Q: What does DFT-HSE06 give for the (001) surface of W2GeSi3 in P21/m (7.9 Å film) (remark: doubtful: it includes the strain energy of another functional's geometry)?
A: The surface energy is 2.55 J m-2.

Q: What does DFT-r2SCAN give for the neutral La_i defect in LaRuNAs in P4/nmm (32-atom cell)?
A: The DOS within ~0.4 eV of EF is 0.276 states/eV per atom.

Q: What does DFT-PBEsol give for AgInSe2 in R-3m?
A: The unit cell dimension a is 3.941 Å and the c is 19.33 Å.
In experiments on it, a = 3.947, c = 19.884 Å (α-NaFeO2 type, 300 K, metastable high-pressure phase at 1 bar).

Task: estimate the mTASK result for Zr2Ni3Sn2 in R3m.
Answer: DOS within ~0.4 eV of EF 0.422 states/eV per atom

Task: estimate the DFT-PBEsol result for the neutral Mn_Ga defect in Mn2FeGa in P4/mmm (32-atom cell, from the pure elements) (remark: doubtful).
Answer: defect formation energy 0.46 eV

Q: What does optB88-vdW give for the In_Cd defect in ordered Cd0.25Zn0.75Te in R3m (1 in 4) (remark: doubtful: it includes the strain energy of another functional's geometry)?
A: The ΔE_sub is 0.79 eV.

Task: estimate the DFT-r2SCAN result for a (11-20)-oriented surface of Au2SnSb in R3m (8.3 Å film).
Answer: workfunction 4.34 eV

Q: What does DFT-HSE06 give for SrAg6Zn6 in C2/m?
A: The DOS within ~0.4 eV of EF is 0.279 states/eV per atom.

Task: estimate the DFT-PBEsol result for Bi substituting for Si in WTi2C2Si in P63/mmc (1 in 8).
Answer: DOS within ~0.4 eV of EF 0.482 states/eV per atom

Q: What does DFT (LDA) give for a two-dimensional structure of NbMoSe4 in C2/m (1 layer)?
A: The DOS within ~0.2 eV of EF is 0.630 states/eV per atom.

Q: What does DFT (LDA) give for a neutral P-on-Sb antisite (site 1 of 3) in Ga6PAs2Sb3 in Cm (36-atom cell)?
A: The calculated gap between the highest occupied and lowest unoccupied levels is 0.107 eV.

Q: What does WC give for V2Co2SiGe in P-4m2 (remark: doubtful: it includes the strain energy of another functional's geometry)?
A: The mixing energy relative to VCoSi and VCoGe in the F-43m structure is 0.692 meV/atom.